Relaxed structures from a DFT study of Ru at the coincidence interface of Mo(110) with Si-terminated 3C-SiC(111)

They can include metastable forms and reference structures, such as a clean host or a free molecule. Learned potentials proposed many of the starting structures, and made any amorphous part.

A periodic cell (C40Mo69RuSi40), relaxed in r2SCAN with the first 32 atoms held:
150
Lattice="-2.7286 7.7175 0 -10.9142 0 0 0.1092 -0.5503 23.1472" pbc="T T T"
Si -10.949 0.038 20.033
Si -5.492 0.038 20.033
Si -10.917 6.227 20.016
Si -5.46 6.227 20.016
Si -8.182 1.572 20.094
Si -2.725 1.572 20.094
Si -10.912 3.148 20.081
Si -5.455 3.148 20.081
Si -8.202 4.701 20.083
Si -2.745 4.701 20.083
C -7.278 0.025 20.551
C -1.821 0.025 20.551
C -10.006 4.699 20.576
C -4.549 4.699 20.576
C -12.711 6.24 20.667
C -7.254 6.24 20.667
C -10.028 1.592 20.796
C -4.571 1.592 20.796
C -7.26 3.145 20.77
C -1.803 3.145 20.77
Mo -10.318 -0.107 22.623
Mo -4.861 -0.107 22.623
Mo -8.581 2.448 22.64
Mo -3.124 2.448 22.64
Mo -12.339 5.031 22.587
Mo -6.882 5.031 22.587
Mo -7.63 -0.115 22.688
Mo -2.173 -0.115 22.688
Mo -11.343 2.441 22.689
Mo -5.886 2.441 22.689
Mo -9.587 5.02 22.696
Mo -4.13 5.02 22.696
Mo -9.607 1.711 1.723
Mo -6.87 1.728 1.687
Mo -4.151 1.712 1.725
Mo -1.414 1.727 1.688
Mo -10.549 4.277 1.677
Mo -7.816 4.296 1.716
Mo -5.092 4.277 1.677
Mo -2.358 4.297 1.716
Mo -11.457 6.848 1.72
Mo -6.001 6.848 1.718
Mo -8.697 6.865 1.729
Mo -3.241 6.865 1.729
Mo -10.538 0.428 3.934
Mo -5.082 0.433 3.935
Mo -11.44 3.001 3.936
Mo -8.705 3.001 3.925
Mo -5.99 3.004 3.937
Mo -3.253 3.005 3.924
Mo -12.338 5.568 3.936
Mo -9.617 5.584 3.949
Mo -6.881 5.568 3.936
Mo -4.163 5.587 3.949
Mo -7.806 0.425 3.951
Mo -2.349 0.428 3.953
Mo -11.449 6.864 6.143
Mo -8.708 6.857 6.149
Mo -5.99 6.87 6.147
Mo -9.636 1.726 6.155
Mo -6.894 1.73 6.17
Mo -4.19 1.732 6.161
Mo -1.441 1.724 6.15
Mo -10.502 4.272 6.16
Mo -7.806 4.275 6.182
Mo -5.056 4.274 6.158
Mo -2.344 4.278 6.162
Mo -3.25 6.857 6.152
Mo -7.915 0.445 8.344
Mo -10.602 0.411 8.423
Mo -5.147 0.421 8.429
Mo -2.429 0.493 8.369
Mo -11.374 2.988 8.407
Mo -3.285 3.007 8.412
Mo -12.281 5.476 8.394
Mo -6.81 5.528 8.365
Mo -9.546 5.619 8.41
Mo -4.099 5.629 8.416
Mo -8.687 2.998 8.477
Mo -5.977 2.999 8.451
Mo -1.661 -0.112 10.627
Mo -7.107 -0.027 10.607
Mo -9.944 1.616 10.619
Mo -4.524 1.661 10.624
Mo -1.882 3.2 10.616
Mo -10.143 4.578 10.615
Mo -4.764 4.61 10.594
Mo -7.527 6.239 10.619
Mo -12.917 6.282 10.63
Ru -7.356 3.153 10.777
Si -8.211 1.6 12.518
Si -2.779 1.584 12.505
Si -10.989 3.125 12.525
Si -5.549 3.124 12.539
Si -8.25 4.651 12.516
Si -2.82 4.686 12.506
Si -10.968 6.222 12.497
Si -5.529 6.219 12.513
Si -5.496 0.044 12.55
Si -10.953 0.061 12.553
C -7.318 0.047 13.145
C -1.868 0.048 13.141
C -10.042 1.597 13.136
C -4.593 1.59 13.136
C -1.879 3.134 13.131
C -10.061 4.667 13.134
C -4.617 4.669 13.139
C -12.78 6.219 13.147
C -7.329 3.127 13.195
C -7.324 6.208 13.15
Si -7.314 0.046 15.037
Si -1.858 0.044 15.034
Si -10.038 1.593 15.035
Si -4.587 1.592 15.036
Si -1.863 3.132 15.029
Si -10.044 4.675 15.029
Si -4.592 4.675 15.035
Si -12.765 6.216 15.035
Si -7.311 6.211 15.04
Si -7.32 3.131 15.061
C -9.123 0.051 15.634
C -3.667 0.05 15.632
C -0.943 1.589 15.637
C -3.672 3.135 15.643
C -11.853 4.667 15.632
C -6.396 4.67 15.647
C -9.122 6.216 15.637
C -3.664 6.217 15.635
C -6.399 1.586 15.652
C -9.133 3.135 15.654
Si -9.112 0.049 17.536
Si -3.655 0.049 17.536
Si -11.845 4.672 17.537
Si -6.386 4.674 17.545
Si -9.117 6.214 17.545
Si -3.659 6.215 17.543
Si -6.393 1.59 17.557
Si -0.938 1.592 17.55
Si -9.124 3.138 17.562
Si -3.664 3.139 17.556
C -5.457 0.049 18.143
C -10.915 0.051 18.14
C -10.935 6.217 18.111
C -5.477 6.219 18.113
C -8.213 1.603 18.174
C -2.756 1.603 18.171
C -10.938 3.123 18.17
C -5.478 3.123 18.171
C -8.186 4.673 18.163
C -2.728 4.673 18.16

A periodic cell (C40Mo69RuSi40), relaxed in r2SCAN with the first 32 atoms held:
150
Lattice="-2.7286 7.7175 0 -10.9142 0 0 0.1092 -0.5503 23.1472" pbc="T T T"
Si -10.949 0.038 20.033
Si -5.492 0.038 20.033
Si -10.917 6.227 20.016
Si -5.46 6.227 20.016
Si -8.182 1.572 20.094
Si -2.725 1.572 20.094
Si -10.912 3.148 20.081
Si -5.455 3.148 20.081
Si -8.202 4.701 20.083
Si -2.745 4.701 20.083
C -7.278 0.025 20.551
C -1.821 0.025 20.551
C -10.006 4.699 20.576
C -4.549 4.699 20.576
C -12.711 6.24 20.667
C -7.254 6.24 20.667
C -10.028 1.592 20.796
C -4.571 1.592 20.796
C -7.26 3.145 20.77
C -1.803 3.145 20.77
Mo -10.318 -0.107 22.623
Mo -4.861 -0.107 22.623
Mo -8.581 2.448 22.64
Mo -3.124 2.448 22.64
Mo -12.339 5.031 22.587
Mo -6.882 5.031 22.587
Mo -7.63 -0.115 22.688
Mo -2.173 -0.115 22.688
Mo -11.343 2.441 22.689
Mo -5.886 2.441 22.689
Mo -9.587 5.02 22.696
Mo -4.13 5.02 22.696
Mo -9.603 1.709 1.724
Mo -6.867 1.725 1.688
Mo -4.146 1.71 1.723
Mo -1.409 1.725 1.686
Mo -10.546 4.276 1.677
Mo -7.814 4.294 1.717
Mo -5.09 4.276 1.677
Mo -2.355 4.296 1.716
Mo -11.453 6.847 1.721
Mo -5.999 6.846 1.72
Mo -8.694 6.865 1.729
Mo -3.237 6.864 1.729
Mo -10.531 0.427 3.935
Mo -5.078 0.429 3.939
Mo -11.436 2.998 3.934
Mo -8.702 2.999 3.923
Mo -5.979 2.999 3.935
Mo -3.246 3.001 3.921
Mo -12.333 5.567 3.936
Mo -6.878 5.566 3.936
Mo -4.157 5.583 3.947
Mo -7.798 0.422 3.957
Mo -2.343 0.424 3.952
Mo -9.616 5.582 3.954
Mo -1.434 1.719 6.149
Mo -5.982 6.861 6.146
Mo -9.623 1.717 6.16
Mo -6.898 1.713 6.167
Mo -4.177 1.721 6.157
Mo -10.502 4.276 6.153
Mo -7.79 4.274 6.166
Mo -5.045 4.277 6.151
Mo -2.337 4.276 6.155
Mo -11.437 6.873 6.166
Mo -8.697 6.854 6.165
Mo -3.239 6.855 6.159
Mo -10.575 0.416 8.423
Mo -5.123 0.39 8.421
Mo -7.878 0.457 8.441
Mo -2.443 0.484 8.367
Mo -11.394 2.982 8.408
Mo -8.714 2.992 8.425
Mo -5.925 2.988 8.409
Mo -3.258 3.009 8.422
Mo -12.274 5.474 8.39
Mo -6.795 5.488 8.406
Mo -9.538 5.612 8.403
Mo -4.089 5.636 8.412
Mo -1.655 -0.102 10.62
Mo -9.974 1.647 10.619
Mo -4.509 1.605 10.616
Mo -7.333 3.171 10.622
Mo -1.884 3.199 10.618
Mo -4.722 4.62 10.605
Mo -10.231 4.654 10.597
Mo -12.842 6.318 10.631
Mo -7.529 6.262 10.633
Ru -7.211 -0.032 10.696
Si -5.543 0.055 12.54
Si -8.217 1.549 12.51
Si -2.784 1.588 12.504
Si -10.986 3.137 12.524
Si -5.528 3.129 12.518
Si -8.277 4.671 12.517
Si -2.805 4.703 12.504
Si -5.545 6.226 12.499
Si -10.964 6.258 12.525
Si -10.964 0.066 12.557
C -1.877 0.051 13.14
C -10.046 1.602 13.136
C -4.604 1.59 13.128
C -7.334 3.125 13.13
C -1.881 3.14 13.131
C -10.074 4.683 13.142
C -4.614 4.682 13.126
C -7.346 6.221 13.143
C -7.324 0.05 13.222
C -12.781 6.236 13.156
Si -1.863 0.047 15.034
Si -10.041 1.596 15.035
Si -4.591 1.593 15.03
Si -7.321 3.13 15.029
Si -1.866 3.135 15.027
Si -10.049 4.681 15.036
Si -4.592 4.68 15.025
Si -12.768 6.222 15.043
Si -7.318 6.219 15.035
Si -7.315 0.047 15.078
C -9.13 0.056 15.649
C -3.671 0.053 15.631
C -0.946 1.592 15.637
C -9.131 3.139 15.644
C -3.676 3.138 15.637
C -11.858 4.671 15.636
C -6.4 4.67 15.628
C -3.668 6.22 15.635
C -6.4 1.596 15.655
C -9.121 6.215 15.654
Si -9.118 0.051 17.544
Si -3.658 0.051 17.535
Si -0.94 1.594 17.55
Si -11.847 4.674 17.539
Si -6.389 4.674 17.536
Si -3.662 6.216 17.543
Si -6.394 1.598 17.558
Si -9.122 3.14 17.557
Si -3.666 3.141 17.553
Si -9.116 6.213 17.553
C -10.919 0.052 18.143
C -5.458 0.053 18.143
C -10.937 6.219 18.114
C -5.48 6.219 18.11
C -8.214 1.605 18.175
C -2.758 1.605 18.17
C -10.937 3.124 18.168
C -5.479 3.127 18.17
C -8.184 4.672 18.164
C -2.73 4.674 18.159

A periodic cell (C40Mo69RuSi40), relaxed in r2SCAN with the first 32 atoms held:
150
Lattice="-2.7286 7.7175 0 -10.9142 0 0 0.1092 -0.5503 23.1472" pbc="T T T"
Si -10.949 0.038 20.033
Si -5.492 0.038 20.033
Si -10.917 6.227 20.016
Si -5.46 6.227 20.016
Si -8.182 1.572 20.094
Si -2.725 1.572 20.094
Si -10.912 3.148 20.081
Si -5.455 3.148 20.081
Si -8.202 4.701 20.083
Si -2.745 4.701 20.083
C -7.278 0.025 20.551
C -1.821 0.025 20.551
C -10.006 4.699 20.576
C -4.549 4.699 20.576
C -12.711 6.24 20.667
C -7.254 6.24 20.667
C -10.028 1.592 20.796
C -4.571 1.592 20.796
C -7.26 3.145 20.77
C -1.803 3.145 20.77
Mo -10.318 -0.107 22.623
Mo -4.861 -0.107 22.623
Mo -8.581 2.448 22.64
Mo -3.124 2.448 22.64
Mo -12.339 5.031 22.587
Mo -6.882 5.031 22.587
Mo -7.63 -0.115 22.688
Mo -2.173 -0.115 22.688
Mo -11.343 2.441 22.689
Mo -5.886 2.441 22.689
Mo -9.587 5.02 22.696
Mo -4.13 5.02 22.696
Mo -9.605 1.716 1.724
Mo -6.867 1.731 1.688
Mo -4.148 1.716 1.725
Mo -1.412 1.731 1.687
Mo -10.548 4.281 1.676
Mo -7.815 4.301 1.718
Mo -5.091 4.282 1.678
Mo -2.357 4.301 1.714
Mo -11.455 6.852 1.72
Mo -8.695 6.869 1.728
Mo -5.999 6.852 1.721
Mo -3.239 6.87 1.729
Mo -10.537 0.437 3.931
Mo -5.077 0.438 3.941
Mo -11.44 3.008 3.933
Mo -8.707 3.01 3.922
Mo -5.985 3.01 3.935
Mo -3.249 3.011 3.922
Mo -12.337 5.576 3.933
Mo -6.881 5.578 3.94
Mo -4.161 5.591 3.95
Mo -7.803 0.433 3.952
Mo -2.347 0.433 3.956
Mo -9.615 5.592 3.954
Mo -1.437 1.734 6.146
Mo -11.449 6.883 6.145
Mo -9.633 1.736 6.153
Mo -6.894 1.735 6.158
Mo -4.183 1.736 6.159
Mo -10.505 4.291 6.151
Mo -7.789 4.299 6.177
Mo -5.055 4.292 6.155
Mo -2.339 4.29 6.16
Mo -8.706 6.871 6.165
Mo -5.993 6.869 6.167
Mo -3.247 6.866 6.157
Mo -10.6 0.415 8.422
Mo -5.15 0.421 8.434
Mo -7.903 0.49 8.393
Mo -2.427 0.51 8.363
Mo -11.39 2.997 8.414
Mo -8.72 3.02 8.417
Mo -5.937 3.019 8.418
Mo -3.258 3.02 8.415
Mo -12.262 5.498 8.385
Mo -6.82 5.526 8.446
Mo -4.111 5.633 8.412
Mo -9.568 5.65 8.402
Mo -7.074 -0.068 10.632
Mo -1.693 -0.143 10.628
Mo -9.952 1.616 10.62
Mo -4.492 1.6 10.609
Mo -7.35 3.178 10.632
Mo -1.872 3.178 10.617
Mo -10.157 4.607 10.605
Mo -4.72 4.595 10.603
Mo -12.928 6.281 10.623
Ru -7.394 6.203 10.706
Si -8.215 1.571 12.508
Si -2.762 1.575 12.512
Si -10.973 3.126 12.512
Si -5.519 3.104 12.524
Si -8.239 4.702 12.515
Si -2.813 4.679 12.506
Si -10.973 6.217 12.503
Si -5.564 6.198 12.516
Si -10.961 0.046 12.55
Si -5.471 0.016 12.553
C -7.307 0.035 13.143
C -1.87 0.028 13.139
C -10.042 1.585 13.128
C -4.576 1.573 13.136
C -7.323 3.126 13.135
C -1.864 3.131 13.129
C -10.05 4.672 13.128
C -4.614 4.657 13.137
C -12.779 6.213 13.149
C -7.323 6.21 13.228
Si -7.308 0.038 15.036
Si -1.858 0.035 15.035
Si -10.038 1.587 15.029
Si -4.579 1.583 15.037
Si -7.315 3.127 15.031
Si -1.857 3.127 15.027
Si -10.039 4.672 15.028
Si -4.588 4.669 15.032
Si -12.763 6.21 15.037
Si -7.309 6.21 15.081
C -9.12 0.047 15.63
C -3.661 0.05 15.649
C -6.396 1.584 15.64
C -0.94 1.583 15.634
C -9.126 3.13 15.64
C -3.668 3.129 15.641
C -11.849 4.663 15.631
C -6.392 4.658 15.649
C -3.661 6.21 15.636
C -9.124 6.212 15.653
Si -9.111 0.047 17.535
Si -3.651 0.049 17.544
Si -0.935 1.589 17.549
Si -11.842 4.669 17.537
Si -6.384 4.665 17.546
Si -3.658 6.211 17.544
Si -6.392 1.589 17.552
Si -9.119 3.136 17.555
Si -3.661 3.135 17.555
Si -9.119 6.211 17.552
C -10.914 0.049 18.139
C -5.456 0.048 18.143
C -10.937 6.215 18.114
C -5.476 6.214 18.114
C -8.211 1.601 18.171
C -2.752 1.603 18.174
C -10.934 3.12 18.167
C -5.476 3.118 18.171
C -8.184 4.67 18.163
C -2.726 4.67 18.159

A periodic cell (C40Mo69RuSi40), relaxed in r2SCAN with the first 32 atoms held:
150
Lattice="-2.7286 7.7175 0 -10.9142 0 0 0.1092 -0.5503 23.1472" pbc="T T T"
Si -10.949 0.038 20.033
Si -5.492 0.038 20.033
Si -10.917 6.227 20.016
Si -5.46 6.227 20.016
Si -8.182 1.572 20.094
Si -2.725 1.572 20.094
Si -10.912 3.148 20.081
Si -5.455 3.148 20.081
Si -8.202 4.701 20.083
Si -2.745 4.701 20.083
C -7.278 0.025 20.551
C -1.821 0.025 20.551
C -10.006 4.699 20.576
C -4.549 4.699 20.576
C -12.711 6.24 20.667
C -7.254 6.24 20.667
C -10.028 1.592 20.796
C -4.571 1.592 20.796
C -7.26 3.145 20.77
C -1.803 3.145 20.77
Mo -10.318 -0.107 22.623
Mo -4.861 -0.107 22.623
Mo -8.581 2.448 22.64
Mo -3.124 2.448 22.64
Mo -12.339 5.031 22.587
Mo -6.882 5.031 22.587
Mo -7.63 -0.115 22.688
Mo -2.173 -0.115 22.688
Mo -11.343 2.441 22.689
Mo -5.886 2.441 22.689
Mo -9.587 5.02 22.696
Mo -4.13 5.02 22.696
Mo -9.602 1.711 1.722
Mo -6.867 1.724 1.688
Mo -4.147 1.708 1.725
Mo -1.41 1.724 1.687
Mo -10.548 4.274 1.679
Mo -7.812 4.295 1.719
Mo -5.088 4.273 1.675
Mo -2.356 4.296 1.713
Mo -11.455 6.845 1.721
Mo -5.998 6.845 1.72
Mo -8.697 6.86 1.727
Mo -3.236 6.864 1.728
Mo -10.534 0.425 3.941
Mo -5.074 0.424 3.938
Mo -11.434 3.004 3.926
Mo -8.704 2.996 3.922
Mo -5.977 2.993 3.939
Mo -3.24 2.993 3.928
Mo -12.337 5.567 3.941
Mo -6.881 5.558 3.928
Mo -7.798 0.42 3.953
Mo -2.341 0.418 3.958
Mo -9.614 5.582 3.95
Mo -4.157 5.577 3.954
Mo -5.983 6.852 6.138
Mo -9.632 1.718 6.152
Mo -6.887 1.717 6.156
Mo -4.172 1.711 6.16
Mo -1.428 1.709 6.161
Mo -10.503 4.272 6.157
Mo -7.79 4.275 6.167
Mo -5.037 4.267 6.161
Mo -2.335 4.262 6.176
Mo -3.243 6.849 6.163
Mo -11.44 6.858 6.155
Mo -8.691 6.853 6.162
Ru -2.436 0.422 8.285
Mo -10.556 0.394 8.429
Mo -5.126 0.396 8.44
Mo -7.889 0.477 8.369
Mo -11.408 2.935 8.414
Mo -8.713 3.011 8.419
Mo -5.924 2.993 8.414
Mo -3.246 2.959 8.448
Mo -12.267 5.456 8.41
Mo -6.777 5.524 8.396
Mo -9.544 5.618 8.412
Mo -4.068 5.608 8.417
Mo -1.711 -0.031 10.528
Mo -7.135 -0.077 10.626
Mo -9.966 1.63 10.613
Mo -4.511 1.646 10.608
Mo -7.345 3.195 10.624
Mo -1.897 3.269 10.647
Mo -10.193 4.627 10.608
Mo -4.742 4.638 10.595
Mo -12.949 6.288 10.641
Mo -7.508 6.256 10.652
Si -10.979 0.072 12.535
Si -8.239 1.595 12.517
Si -2.782 1.599 12.5
Si -10.996 3.143 12.527
Si -5.539 3.141 12.522
Si -8.279 4.692 12.523
Si -2.826 4.703 12.526
Si -10.995 6.235 12.513
Si -5.534 6.248 12.492
Si -5.514 0.072 12.557
C -1.877 0.065 13.137
C -10.063 1.607 13.133
C -4.599 1.61 13.139
C -7.342 3.144 13.142
C -1.887 3.148 13.138
C -10.08 4.686 13.144
C -4.627 4.692 13.136
C -7.336 0.059 13.155
C -12.801 6.241 13.153
C -7.335 6.236 13.152
Si -7.323 0.054 15.043
Si -1.864 0.056 15.034
Si -10.05 1.602 15.034
Si -4.59 1.604 15.036
Si -7.326 3.141 15.035
Si -1.871 3.143 15.031
Si -10.054 4.686 15.037
Si -4.599 4.688 15.032
Si -12.776 6.229 15.04
Si -7.316 6.226 15.038
C -9.132 0.062 15.637
C -3.672 0.062 15.633
C -6.406 1.598 15.644
C -0.951 1.599 15.64
C -9.136 3.144 15.644
C -3.679 3.147 15.643
C -11.862 4.679 15.635
C -6.404 4.677 15.637
C -9.127 6.226 15.64
C -3.672 6.228 15.637
Si -9.117 0.055 17.538
Si -3.659 0.055 17.536
Si -11.849 4.679 17.539
Si -6.392 4.678 17.54
Si -9.12 6.22 17.546
Si -3.664 6.221 17.545
Si -6.398 1.598 17.553
Si -0.942 1.598 17.552
Si -9.125 3.144 17.557
Si -3.668 3.145 17.556
C -10.919 0.056 18.141
C -5.46 0.056 18.141
C -10.939 6.223 18.112
C -5.481 6.223 18.112
C -8.216 1.608 18.173
C -2.759 1.609 18.171
C -10.94 3.128 18.168
C -5.482 3.128 18.169
C -8.189 4.677 18.161
C -2.732 4.679 18.16

A periodic cell (C40Mo69RuSi40), relaxed in r2SCAN with the first 32 atoms held:
150
Lattice="-2.7286 7.7175 0 -10.9142 0 0 0.1092 -0.5503 23.1472" pbc="T T T"
Si -10.949 0.038 20.033
Si -5.492 0.038 20.033
Si -10.917 6.227 20.016
Si -5.46 6.227 20.016
Si -8.182 1.572 20.094
Si -2.725 1.572 20.094
Si -10.912 3.148 20.081
Si -5.455 3.148 20.081
Si -8.202 4.701 20.083
Si -2.745 4.701 20.083
C -7.278 0.025 20.551
C -1.821 0.025 20.551
C -10.006 4.699 20.576
C -4.549 4.699 20.576
C -12.711 6.24 20.667
C -7.254 6.24 20.667
C -10.028 1.592 20.796
C -4.571 1.592 20.796
C -7.26 3.145 20.77
C -1.803 3.145 20.77
Mo -10.318 -0.107 22.623
Mo -4.861 -0.107 22.623
Mo -8.581 2.448 22.64
Mo -3.124 2.448 22.64
Mo -12.339 5.031 22.587
Mo -6.882 5.031 22.587
Mo -7.63 -0.115 22.688
Mo -2.173 -0.115 22.688
Mo -11.343 2.441 22.689
Mo -5.886 2.441 22.689
Mo -9.587 5.02 22.696
Mo -4.13 5.02 22.696
Mo -9.608 1.708 1.723
Mo -6.869 1.725 1.688
Mo -4.149 1.709 1.724
Mo -1.413 1.725 1.688
Mo -10.549 4.275 1.678
Mo -7.815 4.294 1.717
Mo -5.091 4.275 1.677
Mo -2.357 4.296 1.715
Mo -11.456 6.847 1.724
Mo -6.001 6.847 1.719
Mo -8.696 6.862 1.728
Mo -3.242 6.863 1.731
Mo -10.542 0.428 3.937
Mo -7.809 0.413 3.946
Mo -5.084 0.425 3.938
Mo -11.445 2.997 3.936
Mo -8.706 2.995 3.926
Mo -5.986 2.999 3.941
Mo -3.257 2.999 3.928
Mo -12.341 5.563 3.936
Mo -6.881 5.562 3.94
Mo -4.161 5.586 3.945
Mo -2.353 0.423 3.958
Mo -9.616 5.576 3.956
Mo -9.638 1.714 6.154
Mo -6.902 1.72 6.155
Mo -4.191 1.718 6.164
Mo -1.451 1.718 6.158
Mo -10.51 4.268 6.154
Mo -7.797 4.266 6.178
Mo -5.052 4.274 6.159
Mo -2.354 4.275 6.169
Mo -8.706 6.848 6.159
Mo -11.452 6.865 6.152
Mo -6 6.858 6.158
Mo -3.253 6.85 6.158
Mo -10.6 0.402 8.423
Mo -5.16 0.396 8.433
Mo -7.881 0.497 8.378
Mo -2.466 0.454 8.381
Ru -5.936 2.941 8.378
Mo -11.402 2.973 8.404
Mo -8.741 3.005 8.444
Mo -3.282 2.993 8.43
Mo -6.83 5.449 8.401
Mo -12.279 5.483 8.392
Mo -9.567 5.625 8.407
Mo -4.111 5.623 8.412
Mo -7.118 -0.112 10.634
Mo -1.646 -0.068 10.64
Mo -9.941 1.635 10.617
Mo -4.523 1.66 10.601
Mo -7.317 3.197 10.597
Mo -1.888 3.196 10.616
Mo -10.177 4.606 10.609
Mo -4.743 4.624 10.602
Mo -12.922 6.274 10.636
Mo -7.413 6.312 10.604
Si -5.491 0.058 12.549
Si -8.216 1.586 12.503
Si -2.767 1.591 12.506
Si -10.98 3.128 12.521
Si -5.522 3.134 12.521
Si -8.254 4.695 12.497
Si -2.806 4.684 12.513
Si -10.978 6.221 12.516
Si -5.515 6.226 12.514
Si -10.945 0.059 12.557
C -7.315 0.049 13.145
C -1.858 0.053 13.145
C -10.035 1.598 13.136
C -4.584 1.599 13.132
C -7.324 3.139 13.125
C -1.868 3.137 13.138
C -10.056 4.674 13.133
C -4.603 4.676 13.142
C -12.779 6.22 13.158
C -7.318 6.226 13.155
Si -7.31 0.047 15.036
Si -1.853 0.049 15.037
Si -10.035 1.596 15.034
Si -4.58 1.597 15.033
Si -7.316 3.136 15.026
Si -1.857 3.135 15.032
Si -10.04 4.679 15.03
Si -4.584 4.679 15.034
Si -12.763 6.218 15.043
Si -7.305 6.22 15.04
C -9.119 0.055 15.634
C -3.663 0.056 15.633
C -6.397 1.594 15.637
C -0.937 1.593 15.64
C -9.124 3.139 15.642
C -3.667 3.138 15.643
C -11.848 4.67 15.635
C -6.393 4.67 15.633
C -9.117 6.22 15.637
C -3.661 6.221 15.639
Si -9.11 0.051 17.537
Si -3.653 0.052 17.536
Si -11.841 4.674 17.539
Si -6.386 4.674 17.538
Si -9.115 6.216 17.545
Si -3.657 6.217 17.546
Si -6.392 1.595 17.55
Si -0.934 1.595 17.552
Si -9.118 3.141 17.556
Si -3.661 3.14 17.556
C -10.913 0.053 18.141
C -5.456 0.053 18.14
C -10.933 6.22 18.111
C -5.476 6.219 18.111
C -8.21 1.606 18.171
C -2.753 1.605 18.171
C -10.933 3.124 18.168
C -5.477 3.125 18.167
C -8.183 4.675 18.16
C -2.726 4.675 18.16

A periodic cell (C40Mo69RuSi40), relaxed in r2SCAN with the first 32 atoms held:
150
Lattice="-2.7286 7.7175 0 -10.9142 0 0 0.1092 -0.5503 23.1472" pbc="T T T"
Si -10.949 0.038 20.033
Si -5.492 0.038 20.033
Si -10.917 6.227 20.016
Si -5.46 6.227 20.016
Si -8.182 1.572 20.094
Si -2.725 1.572 20.094
Si -10.912 3.148 20.081
Si -5.455 3.148 20.081
Si -8.202 4.701 20.083
Si -2.745 4.701 20.083
C -7.278 0.025 20.551
C -1.821 0.025 20.551
C -10.006 4.699 20.576
C -4.549 4.699 20.576
C -12.711 6.24 20.667
C -7.254 6.24 20.667
C -10.028 1.592 20.796
C -4.571 1.592 20.796
C -7.26 3.145 20.77
C -1.803 3.145 20.77
Mo -10.318 -0.107 22.623
Mo -4.861 -0.107 22.623
Mo -8.581 2.448 22.64
Mo -3.124 2.448 22.64
Mo -12.339 5.031 22.587
Mo -6.882 5.031 22.587
Mo -7.63 -0.115 22.688
Mo -2.173 -0.115 22.688
Mo -11.343 2.441 22.689
Mo -5.886 2.441 22.689
Mo -9.587 5.02 22.696
Mo -4.13 5.02 22.696
Mo -9.606 1.717 1.722
Mo -6.869 1.733 1.687
Mo -4.149 1.717 1.723
Mo -1.414 1.733 1.687
Mo -10.55 4.283 1.676
Mo -7.815 4.303 1.716
Mo -5.091 4.283 1.676
Mo -2.358 4.304 1.714
Mo -11.455 6.855 1.722
Mo -8.698 6.87 1.728
Mo -6 6.854 1.719
Mo -3.24 6.871 1.729
Mo -10.538 0.444 3.935
Mo -5.079 0.444 3.935
Mo -11.44 3.015 3.933
Mo -8.707 3.014 3.921
Mo -5.984 3.013 3.932
Mo -3.251 3.014 3.923
Mo -12.337 5.583 3.933
Mo -9.615 5.598 3.95
Mo -6.881 5.58 3.937
Mo -4.16 5.599 3.948
Mo -7.803 0.437 3.954
Mo -2.346 0.438 3.95
Mo -10.506 4.298 6.148
Mo -9.635 1.745 6.156
Mo -6.889 1.741 6.16
Mo -4.184 1.738 6.161
Mo -1.44 1.742 6.157
Mo -7.795 4.296 6.165
Mo -5.047 4.293 6.154
Mo -2.339 4.3 6.154
Mo -11.446 6.887 6.15
Mo -8.706 6.875 6.157
Mo -5.988 6.888 6.151
Mo -3.249 6.877 6.157
Mo -10.595 0.434 8.426
Mo -7.878 0.516 8.392
Mo -2.418 0.499 8.367
Mo -11.406 3.022 8.416
Mo -8.727 3.04 8.415
Mo -5.936 3.017 8.417
Mo -3.264 3.025 8.423
Mo -12.277 5.523 8.379
Mo -6.813 5.526 8.378
Mo -4.094 5.646 8.414
Mo -9.556 5.655 8.414
Mo -5.123 0.439 8.452
Mo -7.115 -0.094 10.646
Mo -1.667 -0.062 10.645
Mo -9.943 1.616 10.615
Mo -7.315 3.084 10.628
Mo -1.905 3.102 10.624
Mo -10.185 4.595 10.602
Mo -4.729 4.57 10.591
Mo -12.919 6.288 10.628
Mo -7.488 6.271 10.632
Ru -4.571 1.607 10.653
Si -8.229 1.559 12.532
Si -2.811 1.557 12.496
Si -10.995 3.106 12.518
Si -5.513 3.077 12.519
Si -8.264 4.657 12.501
Si -2.805 4.665 12.501
Si -10.976 6.206 12.514
Si -5.519 6.19 12.506
Si -10.958 0.042 12.556
Si -5.485 0.055 12.568
C -1.875 0.026 13.14
C -10.049 1.578 13.143
C -7.323 3.111 13.136
C -1.885 3.106 13.13
C -10.068 4.649 13.133
C -4.606 4.64 13.127
C -12.781 6.203 13.15
C -7.322 6.198 13.149
C -7.317 0.026 13.158
C -4.59 1.573 13.195
Si -7.313 0.031 15.046
Si -1.862 0.032 15.033
Si -10.043 1.581 15.039
Si -7.316 3.119 15.033
Si -1.867 3.117 15.027
Si -10.046 4.661 15.029
Si -4.588 4.659 15.027
Si -12.767 6.203 15.038
Si -7.309 6.202 15.039
Si -4.584 1.581 15.069
C -9.125 0.04 15.636
C -3.666 0.036 15.644
C -0.946 1.577 15.64
C -9.128 3.124 15.643
C -11.855 4.654 15.632
C -6.395 4.656 15.634
C -9.12 6.202 15.639
C -3.665 6.205 15.633
C -6.403 1.578 15.654
C -3.67 3.128 15.655
Si -9.114 0.042 17.537
Si -3.654 0.04 17.541
Si -11.845 4.665 17.537
Si -6.386 4.665 17.539
Si -9.116 6.206 17.546
Si -3.66 6.207 17.543
Si -6.397 1.586 17.559
Si -0.939 1.586 17.551
Si -9.121 3.132 17.556
Si -3.662 3.135 17.562
C -10.916 0.045 18.14
C -5.458 0.044 18.143
C -10.935 6.211 18.111
C -5.477 6.21 18.114
C -8.215 1.598 18.174
C -2.756 1.598 18.173
C -10.936 3.117 18.168
C -5.479 3.117 18.171
C -8.184 4.666 18.161
C -2.727 4.669 18.162
